* NiSi (nickel monosilicide) (Pnma, no. 62), rhodium-for-silicon substitution (RhSi): RPBE + defect scattering theory (remark: not checked against measurements) isotropic average of the dilute-limit defect resistivity per at.% 23.3 μΩ cm per at.%